Relaxed structures from a DFT study of HCO adsorbed on Mo(321) precovered with 3.6 N(CH3)2 per nm²

They can include metastable forms and reference structures, such as a clean host or a free molecule. Learned potentials proposed many of the starting structures, and made any amorphous part.

A slab (C9H25Mo66N4O), relaxed in rev-vdW-DF2 with the first 30 atoms held:
105
Lattice="9.9571 0 0 -1.9914 11.1768 0 0 0 25" pbc="T T F"
Mo 0 0 6
Mo 7.966 1.863 6
Mo 5.974 3.726 6
Mo 3.983 5.588 6
Mo 1.991 7.451 6
Mo 0 9.314 6
Mo 2.987 0.532 6.841
Mo 0.996 2.395 6.841
Mo 8.961 4.258 6.841
Mo 6.97 6.121 6.841
Mo 4.978 7.983 6.841
Mo 2.987 9.846 6.841
Mo 5.974 1.065 7.683
Mo 3.983 2.927 7.683
Mo 1.991 4.79 7.683
Mo 0 6.653 7.683
Mo 7.966 8.516 7.683
Mo 5.974 10.379 7.683
Mo 8.961 1.597 8.525
Mo 6.97 3.46 8.525
Mo 4.978 5.322 8.525
Mo 2.987 7.185 8.525
Mo 0.996 9.048 8.525
Mo -0.996 10.911 8.525
Mo 3.983 0.266 9.366
Mo 1.991 2.129 9.366
Mo 0 3.992 9.366
Mo 7.966 5.854 9.366
Mo 5.974 7.717 9.366
Mo 3.983 9.58 9.366
Mo 6.988 0.804 10.229
Mo 5.008 2.678 10.208
Mo 3.001 4.543 10.213
Mo 0.998 6.386 10.21
Mo -0.986 8.261 10.216
Mo 6.983 10.12 10.232
Mo 3.985 6.911 10.987
Mo 0.03 1.302 11.065
Mo 8.006 3.184 11.092
Mo 6.009 5.049 11.076
Mo 2.028 8.762 11.064
Mo 0.034 10.622 11.055
Mo 2.994 1.875 11.798
Mo 4.979 0.036 11.869
Mo 1.007 3.738 11.911
Mo -0.981 5.613 11.892
Mo 6.968 7.469 11.852
Mo 4.97 9.325 11.909
Mo 3.984 4.206 12.743
Mo 7.938 0.474 12.828
Mo 5.982 2.361 12.777
Mo 1.99 6.097 12.784
Mo 0.026 7.934 12.758
Mo 7.943 9.764 12.804
Mo 0.995 1.095 13.435
Mo 1.02 10.45 13.441
Mo 8.973 2.995 13.472
Mo 7.038 4.886 13.529
Mo 4.938 6.668 13.471
Mo 3.008 8.604 13.452
Mo 3.996 1.585 14.283
Mo 2.026 3.364 14.254
Mo 8.051 7.113 14.381
Mo 5.935 8.972 14.372
Mo 0.103 5.333 14.469
Mo 3.999 10.916 14.488
C 6.02 6.352 15.258
O 6.59 7.543 15.814
H 0.648 8.212 15.809
N 4.997 0.964 16.048
H 6.486 2.477 16.025
N 1.343 4.306 16.018
H 8.716 0.271 16.056
H 5.889 5.592 16.053
H 2.789 5.861 16.062
N -0.671 6.569 16.064
N 5.172 9.999 16.069
H -0.089 2.802 16.482
C 0.041 7.745 16.597
H 3.614 8.649 16.579
H 1.627 10.616 16.593
C 5.738 2.052 16.712
C 2.341 5.117 16.736
H 8.169 4.943 16.846
C 6.221 10.77 16.761
C 4.086 0.338 17.023
H 5.055 2.866 17.028
C 0.741 3.344 16.96
H -0.681 8.495 16.978
H 3.155 4.475 17.13
C 4.465 9.163 17.053
C 8.608 5.894 17.18
H 6.975 10.084 17.194
H 3.281 1.038 17.319
H 1.493 2.6 17.29
H 0.699 7.455 17.439
H 5.146 8.397 17.463
H 7.783 0.185 17.591
H 6.248 1.676 17.619
H 1.879 5.634 17.598
H 7.8 6.53 17.585
H 4.629 0.054 17.943
H 0.362 3.853 17.864
H 4.093 9.777 17.89
H -0.634 5.694 17.996

A slab (C9H25Mo66N4O), relaxed in rev-vdW-DF2 with the first 30 atoms held:
105
Lattice="9.9571 0 0 -1.9914 11.1768 0 0 0 25" pbc="T T F"
Mo 0 0 6
Mo 7.966 1.863 6
Mo 5.974 3.726 6
Mo 3.983 5.588 6
Mo 1.991 7.451 6
Mo 0 9.314 6
Mo 2.987 0.532 6.841
Mo 0.996 2.395 6.841
Mo 8.961 4.258 6.841
Mo 6.97 6.121 6.841
Mo 4.978 7.983 6.841
Mo 2.987 9.846 6.841
Mo 5.974 1.065 7.683
Mo 3.983 2.927 7.683
Mo 1.991 4.79 7.683
Mo 0 6.653 7.683
Mo 7.966 8.516 7.683
Mo 5.974 10.379 7.683
Mo 8.961 1.597 8.525
Mo 6.97 3.46 8.525
Mo 4.978 5.322 8.525
Mo 2.987 7.185 8.525
Mo 0.996 9.048 8.525
Mo -0.996 10.911 8.525
Mo 3.983 0.266 9.366
Mo 1.991 2.129 9.366
Mo 0 3.992 9.366
Mo 7.966 5.854 9.366
Mo 5.974 7.717 9.366
Mo 3.983 9.58 9.366
Mo 6.988 0.803 10.228
Mo 5.008 2.678 10.208
Mo 3.001 4.543 10.213
Mo 0.998 6.386 10.21
Mo -0.986 8.261 10.216
Mo 6.983 10.12 10.233
Mo 3.986 6.911 10.986
Mo 0.03 1.302 11.065
Mo 8.006 3.183 11.092
Mo 6.009 5.05 11.076
Mo 2.028 8.762 11.064
Mo 0.034 10.622 11.055
Mo 2.994 1.875 11.798
Mo 4.98 0.036 11.87
Mo 1.007 3.737 11.911
Mo -0.981 5.613 11.892
Mo 6.969 7.469 11.852
Mo 4.969 9.325 11.909
Mo 3.984 4.206 12.743
Mo 7.938 0.473 12.829
Mo 5.982 2.362 12.776
Mo 1.99 6.097 12.784
Mo 0.027 7.935 12.757
Mo 7.943 9.765 12.804
Mo 0.995 1.094 13.436
Mo 1.02 10.452 13.442
Mo 8.973 2.995 13.472
Mo 7.039 4.887 13.53
Mo 4.938 6.667 13.47
Mo 3.007 8.602 13.45
Mo 3.996 1.586 14.284
Mo 2.025 3.363 14.254
Mo 8.053 7.114 14.381
Mo 5.932 8.97 14.372
Mo 0.104 5.334 14.469
Mo 4 10.919 14.487
C 6.022 6.35 15.256
O 6.593 7.543 15.813
H 0.655 8.217 15.8
N 5.017 0.986 16.045
H 6.508 2.495 15.991
N 1.337 4.301 16.019
H 8.681 0.256 16.099
H 5.89 5.592 16.053
H 2.79 5.849 16.07
N -0.664 6.576 16.063
N 5.146 9.976 16.072
H -0.101 2.8 16.474
H 3.589 8.609 16.541
C 0.052 7.75 16.592
H 1.648 10.648 16.622
C 5.767 2.079 16.69
C 2.336 5.106 16.741
C 6.184 10.739 16.787
H 8.172 4.956 16.851
C 4.117 0.371 17.038
H 5.088 2.897 17.004
C 0.729 3.338 16.956
H -0.666 8.502 16.977
C 4.429 9.123 17.034
H 3.145 4.46 17.139
C 8.616 5.906 17.182
H 6.938 10.049 17.214
H 3.319 1.076 17.339
H 1.478 2.591 17.287
H 0.715 7.46 17.429
H 5.109 8.357 17.446
H 7.736 0.136 17.624
H 6.285 1.712 17.595
H 1.874 5.625 17.602
H 7.813 6.546 17.59
H 0.349 3.846 17.86
H 4.038 9.724 17.872
H 4.672 0.093 17.952
H -0.623 5.704 17.996

A slab (C9H25Mo66N4O), relaxed in rev-vdW-DF2 with the first 30 atoms held:
105
Lattice="9.9571 0 0 -1.9914 11.1768 0 0 0 25" pbc="T T F"
Mo 0 0 6
Mo 7.966 1.863 6
Mo 5.974 3.726 6
Mo 3.983 5.588 6
Mo 1.991 7.451 6
Mo 0 9.314 6
Mo 2.987 0.532 6.841
Mo 0.996 2.395 6.841
Mo 8.961 4.258 6.841
Mo 6.97 6.121 6.841
Mo 4.978 7.983 6.841
Mo 2.987 9.846 6.841
Mo 5.974 1.065 7.683
Mo 3.983 2.927 7.683
Mo 1.991 4.79 7.683
Mo 0 6.653 7.683
Mo 7.966 8.516 7.683
Mo 5.974 10.379 7.683
Mo 8.961 1.597 8.525
Mo 6.97 3.46 8.525
Mo 4.978 5.322 8.525
Mo 2.987 7.185 8.525
Mo 0.996 9.048 8.525
Mo -0.996 10.911 8.525
Mo 3.983 0.266 9.366
Mo 1.991 2.129 9.366
Mo 0 3.992 9.366
Mo 7.966 5.854 9.366
Mo 5.974 7.717 9.366
Mo 3.983 9.58 9.366
Mo 6.988 0.803 10.228
Mo 5.008 2.678 10.208
Mo 3.001 4.543 10.213
Mo 0.998 6.386 10.21
Mo -0.986 8.261 10.216
Mo 6.983 10.12 10.232
Mo 3.986 6.911 10.986
Mo 0.03 1.302 11.065
Mo 8.006 3.184 11.091
Mo 6.009 5.05 11.076
Mo 2.028 8.762 11.064
Mo 0.034 10.622 11.055
Mo 2.994 1.875 11.798
Mo 4.98 0.036 11.87
Mo 1.007 3.737 11.911
Mo -0.981 5.613 11.892
Mo 6.969 7.469 11.852
Mo 4.97 9.325 11.909
Mo 3.984 4.206 12.743
Mo 7.938 0.474 12.829
Mo 5.982 2.362 12.776
Mo 1.99 6.097 12.784
Mo 0.027 7.934 12.758
Mo 7.943 9.765 12.804
Mo 0.995 1.094 13.436
Mo 1.02 10.451 13.442
Mo 8.973 2.995 13.472
Mo 7.038 4.886 13.529
Mo 4.938 6.667 13.47
Mo 3.007 8.603 13.451
Mo 3.997 1.585 14.284
Mo 2.025 3.363 14.254
Mo 8.052 7.113 14.381
Mo 5.933 8.971 14.372
Mo 0.103 5.333 14.469
Mo 4 10.919 14.487
C 6.021 6.35 15.257
O 6.591 7.542 15.813
H 0.648 8.216 15.807
N 5.015 0.983 16.046
H 6.51 2.489 15.996
N 1.339 4.302 16.018
H 8.692 0.263 16.087
H 5.889 5.591 16.052
H 2.789 5.854 16.066
N -0.668 6.571 16.064
N 5.156 9.984 16.071
H -0.094 2.798 16.478
C 0.043 7.747 16.596
H 3.599 8.621 16.552
H 1.643 10.647 16.617
C 5.766 2.075 16.693
C 2.338 5.11 16.739
H 8.171 4.946 16.846
C 6.196 10.75 16.779
C 4.112 0.368 17.036
H 5.088 2.894 17.005
C 0.735 3.339 16.958
H -0.678 8.496 16.981
C 4.441 9.136 17.039
H 3.149 4.466 17.134
C 8.611 5.897 17.18
H 6.951 10.061 17.208
H 3.315 1.075 17.337
H 1.486 2.594 17.288
H 0.704 7.457 17.435
H 5.122 8.37 17.451
H 7.751 0.152 17.614
H 6.28 1.705 17.6
H 1.875 5.628 17.6
H 7.804 6.534 17.587
H 0.356 3.846 17.863
H 4.055 9.741 17.877
H 4.666 0.088 17.951
H -0.63 5.696 17.996

A slab (C9H25Mo66N4O), relaxed in rev-vdW-DF2 with the first 30 atoms held:
105
Lattice="9.9571 0 0 -1.9914 11.1768 0 0 0 25" pbc="T T F"
Mo 0 0 6
Mo 7.966 1.863 6
Mo 5.974 3.726 6
Mo 3.983 5.588 6
Mo 1.991 7.451 6
Mo 0 9.314 6
Mo 2.987 0.532 6.841
Mo 0.996 2.395 6.841
Mo 8.961 4.258 6.841
Mo 6.97 6.121 6.841
Mo 4.978 7.983 6.841
Mo 2.987 9.846 6.841
Mo 5.974 1.065 7.683
Mo 3.983 2.927 7.683
Mo 1.991 4.79 7.683
Mo 0 6.653 7.683
Mo 7.966 8.516 7.683
Mo 5.974 10.379 7.683
Mo 8.961 1.597 8.525
Mo 6.97 3.46 8.525
Mo 4.978 5.322 8.525
Mo 2.987 7.185 8.525
Mo 0.996 9.048 8.525
Mo -0.996 10.911 8.525
Mo 3.983 0.266 9.366
Mo 1.991 2.129 9.366
Mo 0 3.992 9.366
Mo 7.966 5.854 9.366
Mo 5.974 7.717 9.366
Mo 3.983 9.58 9.366
Mo 6.987 0.817 10.219
Mo 4.995 2.671 10.236
Mo 3.01 4.53 10.213
Mo 0.989 6.402 10.163
Mo -0.986 8.256 10.231
Mo 6.991 10.124 10.21
Mo 4.02 6.887 11.044
Mo 0.031 1.309 11.065
Mo 8.007 3.179 11.077
Mo 6.021 5.047 11.087
Mo 2.02 8.762 11.062
Mo 0.041 10.625 11.067
Mo 1 3.737 11.848
Mo 4.974 9.312 11.819
Mo 4.992 0.011 11.912
Mo 2.995 1.864 11.877
Mo -0.986 5.62 11.905
Mo 6.954 7.482 11.885
Mo 1.976 6.109 12.685
Mo 7.96 0.473 12.76
Mo 5.98 2.361 12.795
Mo 3.988 4.171 12.814
Mo -0.042 7.943 12.789
Mo 7.945 9.803 12.783
Mo 1.018 1.089 13.447
Mo 9.019 3.006 13.474
Mo 7.015 4.869 13.482
Mo 4.933 6.66 13.486
Mo 2.976 8.584 13.454
Mo 0.978 10.449 13.477
Mo 2.092 3.469 14.322
Mo 5.968 9.028 14.295
Mo 3.994 10.83 14.27
Mo 0.042 5.324 14.358
Mo 3.961 1.529 14.48
Mo 7.967 7.159 14.483
C 2.917 5.72 14.553
H 3.838 6.016 15.182
O 1.954 5.261 15.481
H 6.801 2.201 15.902
N 5.337 0.668 16.012
N 6.967 8.36 16.048
H -1.527 9.901 16.024
N 2.91 2.524 16.09
N -0.746 6.301 16.067
H 0.553 7.977 16.093
H 1.343 1.106 16.297
H 4.523 3.866 16.397
H 7.907 4.688 16.531
C 6.397 1.486 16.632
H 5.681 6.773 16.619
H 1.91 10.404 16.628
C 7.657 9.496 16.693
C 0.159 7.215 16.784
C 1.9 1.833 16.907
H 6.944 10.311 16.932
H 7.228 0.842 16.981
C 3.69 3.417 16.96
C 8.641 5.34 17.028
C 6.108 7.694 17.041
C 2.748 10.982 17.044
H 1.014 6.656 17.206
H 1.177 2.559 17.328
H 3.057 4.233 17.354
H 5.275 8.352 17.357
H 3.497 10.267 17.441
H 6.013 2.037 17.51
H -0.517 4.706 17.461
H -0.37 7.715 17.613
H 8.124 9.179 17.643
H 2.37 1.297 17.753
H 4.099 2.857 17.818
H 4.373 0.407 17.897
H 8.145 5.864 17.865
H 6.689 7.437 17.946

A slab (C8H24Mo66N4), relaxed in rev-vdW-DF2 with the first 30 atoms held:
102
Lattice="9.9571 0 0 -1.9914 11.1768 0 0 0 25" pbc="T T F"
Mo 0 0 6
Mo 7.966 1.863 6
Mo 5.974 3.726 6
Mo 3.983 5.588 6
Mo 1.991 7.451 6
Mo 0 9.314 6
Mo 2.987 0.532 6.841
Mo 0.996 2.395 6.841
Mo 8.961 4.258 6.841
Mo 6.97 6.121 6.841
Mo 4.978 7.983 6.841
Mo 2.987 9.846 6.841
Mo 5.974 1.065 7.683
Mo 3.983 2.927 7.683
Mo 1.991 4.79 7.683
Mo 0 6.653 7.683
Mo 7.966 8.516 7.683
Mo 5.974 10.379 7.683
Mo 8.961 1.597 8.525
Mo 6.97 3.46 8.525
Mo 4.978 5.322 8.525
Mo 2.987 7.185 8.525
Mo 0.996 9.048 8.525
Mo -0.996 10.911 8.525
Mo 3.983 0.266 9.366
Mo 1.991 2.129 9.366
Mo 0 3.992 9.366
Mo 7.966 5.854 9.366
Mo 5.974 7.717 9.366
Mo 3.983 9.58 9.366
Mo 6.984 0.804 10.226
Mo 5.001 2.671 10.211
Mo 3.002 4.54 10.219
Mo 1.01 6.392 10.226
Mo -0.973 8.259 10.211
Mo 6.984 10.128 10.219
Mo 0.031 1.31 11.064
Mo 8.008 3.173 11.076
Mo 6.008 5.03 11.06
Mo 4.014 6.898 11.063
Mo 2.034 8.761 11.075
Mo 0.034 10.619 11.06
Mo 2.987 1.876 11.814
Mo 6.97 7.465 11.814
Mo 4.976 0.029 11.885
Mo 1.005 3.746 11.914
Mo -0.998 5.617 11.885
Mo 4.988 9.335 11.914
Mo 7.943 0.501 12.805
Mo 5.969 2.341 12.784
Mo 3.975 4.201 12.765
Mo 1.969 6.09 12.804
Mo -0.006 7.93 12.784
Mo 7.958 9.789 12.765
Mo 0.997 1.111 13.441
Mo 6.989 4.848 13.45
Mo 4.981 6.699 13.441
Mo 1.014 10.436 13.449
Mo 8.951 3.001 13.468
Mo 2.976 8.589 13.467
Mo 3.994 1.575 14.303
Mo 2.001 3.377 14.27
Mo 7.977 7.163 14.303
Mo 5.982 8.964 14.271
Mo 0.005 5.307 14.475
Mo 3.986 10.894 14.475
H 8.666 0.331 16.026
N 1.28 4.354 16.01
H 2.701 5.931 16.008
N 5.251 9.933 16.011
N 4.989 0.879 16.055
H 6.448 2.421 16.068
N -0.978 6.474 16.054
H 0.488 8.008 16.057
H -0.149 2.864 16.517
H 3.819 8.441 16.501
H 7.624 4.919 16.56
H 1.648 10.493 16.551
C 5.706 1.969 16.743
C 2.269 5.197 16.704
C -0.256 7.564 16.735
C 6.236 10.772 16.716
C 4.101 0.201 17.015
C 0.657 3.447 16.988
C 8.095 5.8 17.021
C 4.621 9.022 16.981
H 5.004 2.763 17.069
H 3.093 4.576 17.107
H -0.953 8.363 17.057
H 7.057 10.147 17.123
H 3.292 0.878 17.352
H 1.405 2.737 17.393
H 7.293 6.481 17.367
H 5.365 8.31 17.39
H 7.757 0.124 17.566
H 6.218 1.587 17.646
H 1.804 5.73 17.555
H 0.256 7.184 17.64
H 0.239 4.013 17.841
H 4.196 9.585 17.832
H 8.666 5.477 17.912
H 2.674 11.06 17.912
